First-principles data

## Sr2Sc2O5 (space group Ima2), temperature: 300, mass of: Sr, mass: 137.3
Boltzmann equation in r2SCAN, with Sr's mass set to 137.3 results
relative coherence contribution to the lattice thermal conductivity at 300 K (BTE, r2SCAN, one element's mass changed): 16.32 %
four-phonon contribution to the total scattering rate of heat-carrying phonons at 300 K with one element's mass modified (BTE, r2SCAN): 11.0 %
mean free path above which phonons carry half of the heat at 300 K (Boltzmann transport equation, r²SCAN, altered mass for one element): 39.4 nm
lattice thermal conductivity along the a axis at 300 K from the Boltzmann transport equation in r2SCAN with the atomic mass of one element changed: 2.85 W/mK
r2SCAN lattice thermal conductivity κ_lat in the b direction at 300 K from the Boltzmann transport equation with one element's mass altered: 3.09 W/mK
phonon thermal conductivity in the c direction at 300 K from the BTE with r2SCAN force constants and one element assigned a different mass: 3.41 W/mK

## MgZr2O5 (space group No. 63)
r²SCAN results
r2SCAN-BTE κl ∥ a at 300 K: 10.37 W/mK
lattice thermal conductivity along the b axis at 300 K (BTE, r2SCAN): 8.06 W/mK
lattice thermal conductivity along the c axis at 300 K (BTE, r2SCAN): 10.08 W/mK
cutoff MFP giving half of the total lattice thermal conductivity at 300 K by the BTE with the r2SCAN meta-GGA: 76.6 nm
isotope-pure κph at T = 300 K, averaged over directions (BTE, r2SCAN): 9.57 W/mK
4ph scattering rate Γ_4ph normalised by the total rate for heat-carrying modes at 300 K (BTE with r2SCAN force constants): 8.1 %

## Hf2InN (space group P63/mmc)
r²SCAN results
cutoff MFP giving half of the total lattice thermal conductivity at 300 K by the BTE with the r2SCAN meta-GGA: 41.6 nm
4ph scattering rate Γ_4ph normalised by the total rate for heat-carrying modes at 300 K (BTE with r2SCAN force constants): 13.1 %
κL(isotopically pure)/κL(natural) − 1 (r2SCAN, 300 K): 5.65 %

## CaTiPd6 (space group No. 123)
r²SCAN results
formation energy from the elements: -0.6 eV atom⁻¹

## Cu2GaAlS4 (space group No. 82), temperature: 300, mass of: Al, mass: 10.8
Boltzmann equation in r2SCAN, with Al's mass set to 10.8 results
relative coherence contribution to the lattice thermal conductivity at 300 K (BTE, r2SCAN, one element's mass changed): 2.00 %
four-phonon contribution to the total scattering rate of heat-carrying phonons at 300 K with one element's mass modified (BTE, r2SCAN): 12.0 %
mean free path above which phonons carry half of the heat at 300 K (Boltzmann transport equation, r²SCAN, altered mass for one element): 247.1 nm
lattice thermal conductivity along the a axis at 300 K from the Boltzmann transport equation in r2SCAN with the atomic mass of one element changed: 7.37 W/mK
r2SCAN lattice thermal conductivity κ_lat in the b direction at 300 K from the Boltzmann transport equation with one element's mass altered: 7.37 W/mK
phonon thermal conductivity in the c direction at 300 K from the BTE with r2SCAN force constants and one element assigned a different mass: 7.05 W/mK

## ZnBeO2 (space group No. 122)
evGW0 from r2SCAN results
lowest direct quasiparticle bandgap at the evGW₀ level: 5.82 eV

## LiBeAs (space group No. 129)
r2SCANh, of the electrons alone, at long wavelengths results
birefringence magnitude: 0.315
refractive index: 2.800

## Sr3P2 (tristrontium diphosphide) (space group No. 122)
r²SCAN results
total magnetic moment per atom: 0.0 μB per atom

## monoclinic Gd2MoO6
r2SCAN+U with the gap of HSE06, with independent particles results
extinction coefficient κ of the film at a wavelength of 248 nm: 0.52
film RI at 248 nm: 2.62

## RbCd4Bi3 (space group No. 123), (102) surface
r²SCAN results
electron work function: 3.7 eV

## SiTe (silicon monotelluride) (space group No. 36), temperature: 300
HSE06+D3 results
BTE-calculated κ_latt in the direction of easiest heat flow at 300 K (DFT-HSE06): 13.67 W/mK
orientation-averaged phonon thermal conductivity at 300 K excluding phonon-isotope scattering (BTE with the HSE06 hybrid functional): 9.64 W/mK
fraction of the scattering of heat-carrying phonons arising from four-phonon (4ph) processes in an HSE06 Boltzmann transport calculation at 300 K: 10.7 %
mean free path above which phonons carry half of the heat at 300 K (Boltzmann transport, HSE06): 23.3 nm
κL along a at 300 K (HSE06, BTE): 11.49 W/mK
κph,b (300 K, HSE06 BTE): 2.05 W/mK

## CrFe2As6 (space group P2/m)
r²SCAN results
maximum local moment m_max: 2.48 μB
saturation magnetisation μ_0M_s: 0.00 T
Fermi-level spin polarization magnitude: 0.00 %
magnetic energy difference ΔE = E_other − EFM (lowest-energy other order): -61 meV per magnetic atom

## CaNi4In6 (space group I-42m)
r²SCAN results
theoretical density: 7.57 g/cm^3
signed distance to the hull of all other phases (positive above): 20 meV atom⁻¹
E_coh per atom: 3.49 eV atom⁻¹
electronic density of states at the Fermi level N(EF): 0.50 per eV per atom

## Ca2Cu3SbO6 (space group No. 167)
r²SCAN results
theoretical density: 4.76 g/cm^3
signed distance to the hull of all other phases (positive above): 0 meV atom⁻¹
E_coh per atom: 4.77 eV atom⁻¹

## LaBO3 (lanthanum orthoborate) (space group No. 167)
r²SCAN results
total magnetic moment per atom: 0.0 μB per atom

## SrZnSbF (space group No. 129)
r²SCAN results
phonon thermal conductivity κph in the direction where it is highest, from the Boltzmann equation with r2SCAN at 300 K: 3.16 W/mK

## Ti3Co5 (space group No. 65), (110) surface
r²SCAN results
surface energy σ: 2.8 J m-2

## Sc2CoIn8 (space group No. 123)
r²SCAN results
atomic volume: 22 Å^3/atom

## MoO3-II (space group P21/m)
r2SCAN+D4 results
total magnetic moment per atom: 0.0 μB per atom

## Ba2SrUO6 (space group No. 14)
r2SCANh results
atomic volume: 17 Å^3/atom

## Sr4In2N (space group No. 141)
r²SCAN results
transport spin polarization (negative if minority spins dominate): 0.00 %
minimum plasma frequency over all directions: 1.07 eV
maximum plasma frequency over all directions: 2.40 eV
electron mean free path–resistivity product λρ_0: 40.9 10⁻¹⁶ Ω m²
ρλ figure of merit along the optimum axis: 29.7 10⁻¹⁶ Ω m²
resistivity scaling figure of merit ρ0 × λ (worst axis): 169.3 10⁻¹⁶ Ω m²

## Ti2Ge (space group No. 189)
r2SCAN+rVV10 results
modulus of rigidity: 83 GPa
Young's modulus (Y): 209 GPa

## BaGdCl5 (space group No. 15), (111) surface
r²SCAN results
E_vac − E_VBM: 7.7 eV

## HfAl4C4 (space group P-3m1)
r²SCAN results
atomic volume: 12 Å^3/atom

## Sc3Ga3Al (space group No. 63)
r²SCAN results
formation energy from the elements: -0.6 eV atom⁻¹

## NaInS2 (space group No. 166)
r2SCAN+rVV10 results
formation energy from the elements: -1.1 eV atom⁻¹

## Y4Pd3Al16 (space group No. 123)
PBEsol results
modulus of rigidity: 61 GPa
Young's modulus (Y): 151 GPa

## CdBe2Se3 (space group No. 43)
r2SCAN+rVV10 results
theoretical density: 5.02 g/cm^3
signed distance to the hull of all other phases (positive above): 47 meV atom⁻¹
E_coh per atom: 3.69 eV atom⁻¹

## InSnSb (space group No. 156)
r2SCAN+rVV10 results
total magnetic moment per atom: 0.0 μB per atom

## Hf3AlN (space group No. 63), no spin
r²SCAN results
atomic volume: 17 Å^3/atom

## InAl3Te4 (space group No. 186)
r²SCAN results
r2SCAN high-frequency relative permittivity: 6.92

## GaIrO4 (space group No. 65)
r²SCAN results
maximum local moment m_max: 0.70 μB
saturation magnetisation μ_0M_s: 0.00 T
Fermi-level spin polarization magnitude: 0.00 %
magnetic energy difference ΔE = E_other − EFM (lowest-energy other order): -68.4 meV per magnetic atom